First-principles data

SevenNet-0 (machine-learned potential) predicts that Ba₂Sr₂BiSb (space group #44) has a B0 of 22 GPa. LAK predicts that InGaP₂(112̄0) surface (space group #156) (4.0 Å film) has a VBM depth below vacuum of 5.94 eV.